Compound, Symmetry, System, Functional, Remark, Result
decomposition of AlH(CH3)2* to Al(CH3)2* + H* over aluminum-terminated Al3Ta(110) with preadsorbed chlorine (8.6 atoms/nm²), -, 1.4 nm² cell, optB88-vdW//rev-vdW-DF2, "the same calculation in rev-vdW-DF2 missed its lab check on clean surfaces' barriers; the layer has a lower arrangement that the search missed; the surface itself rearranges; counts from the reactant's rearranged layer; may include a further rebuilding of the surface; the barrier may be too low, as DFT didn't follow the whole path", E_TS − E(gas-phase reactant) -0.99 eV
the reaction cyclo[CH2CH2CH2CHCHCH]* → chd* + H* on Ir(100), -, "chd: 1,3-cyclohexadiene", r2SCAN+rVV10//rev-vdW-DF2, the same calculation in rev-vdW-DF2 missed its lab check, activation energy (E_a) relative to the adsorbed reactant state 0.36 eV
Ga2O3 with an amorphous structure, -, "O atom (neighbours Ga at 1.91 Å (which has 5 O), Ga at 1.92 Å (4 O), Ga at 1.96 Å (4 O); 2.16 Å from the defect) at an O vacancy (charge +2; the missing O was bonded to 3 Ga; nearest metals Ga at 1.9 Å, Ga at 2.4 Å, Ga at 2.7 Å, Ga at 3.0 Å and Ga at 3.2 Å), 1 eV broadening, energy scale calibrated to ZnO's measured peak", r2SCAN with half a core hole, such values missed their lab check; a learned potential made the glass, oxygen K-edge XAS onset (0.25 Mb cross-section threshold) 532.84 eV; centroid energy of the O K-edge absorption spectrum between 528 and 548 eV 538.88 eV; oxygen K-edge absorption peak energy (1st of 4 peaks) 535.2 eV; O K-edge absorption peak energy (2nd of 4 peaks) 537.5 eV; O K-edge absorption peak energy (3rd of 4 peaks) 541.3 eV; O K-edge NEXAFS peak position (4th of 4) 545.9 eV
PdSi, "Pnma, #62", "added Si atom, having taken the site of one Pd, which it pushed off", r2SCAN + dilute-defect thermodynamics, not checked against measurements, effective E_f of the defect in stoichiometric material at low T 2.50 eV